Calculated properties

| compound | system | functional | remark | harmonic mean of the directional hole effective masses [mₑ] |
|---|---|---|---|---|
| cubic LAO | +1% equibiaxial strain in (111) | r2SCAN | doubtful | 0.926 |